Q: What does WC give for a thin (110)-oriented layer of Nb (≈9-Å-thick layer)?
A: The DOS near EF (about ±0.2 eV) is 1.284 states/eV per atom.

Task: estimate the WC result for a thin (0001)-oriented layer of Cu3Sn (≈8-Å-thick layer).
Answer: DOS near EF (about ±0.2 eV) 0.283 states/eV per atom

Q: What does DFT (PBE) give for a thin (001)-oriented layer of NbC (≈11-Å-thick layer)?
A: The DOS near EF (about ±0.2 eV) is 0.370 states/eV per atom.

Task: estimate the DFT (PBE) result for the (010) surface plane of TiNbO4 (Cmmm, orthorhombic) (10.2 Å thick film).
Answer: DOS near EF (about ±0.2 eV) 0.600 states/eV per atom

Q: What does DFT (LDA) give for the (010) surface of IrPtSi2 (Pmc21) (12.0 Å film) (remark: doubtful)?
A: The DOS near EF (about ±0.2 eV) is 0.199 states/eV per atom.

Q: What does DFT (PBE) give for WRuO4 (Cmmm, orthorhombic)?
A: The DOS near EF (about ±0.2 eV) is 0.462 states/eV per atom.

Task: estimate the DFT (LDA) result for the (001) surface plane of C54 TiSi2 (Fddd, orthorhombic) (8.6 Å thick film).
Answer: DOS near EF (about ±0.2 eV) 0.773 states/eV per atom

Task: estimate the DFT (PBE) result for the (111) surface plane of LaIn3 (Pm-3m, cubic) (5.4 Å thick film).
Answer: DOS near EF (about ±0.2 eV) 0.530 states/eV per atom

Task: estimate the DFT (PBEsol) result for the (101) surface plane of MnFe (P4/mmm, tetragonal) (11.9 Å thick film) (remark: doubtful).
Answer: DOS near EF (about ±0.2 eV) 1.345 states/eV per atom

Q: What does r2SCAN+SOC give for the (010) surface plane of TaTiSi2 (Cmmm, orthorhombic) (11.1 Å thick film)?
A: The DOS near EF (about ±0.2 eV) is 0.515 states/eV per atom.

Task: estimate the DFT (PBE) result for the (100) surface plane of IrCo2Pt (I-4m2, tetragonal) (3.7 Å thick film).
Answer: DOS near EF (about ±0.2 eV) 1.543 states/eV per atom, spin polarisation in the vicinity of the Fermi level -44.77 % and max. atomic spin moment ms 2.025 Bohr magnetons

Task: estimate the DFT (PBEsol) result for the (110) surface plane of Fe3Ni (Fm-3m, cubic) (6.0 Å thick film).
Answer: DOS near EF (about ±0.2 eV) 1.052 states/eV per atom, spin polarisation in the vicinity of the Fermi level -61.79 % and max. atomic spin moment ms 2.785 Bohr magnetons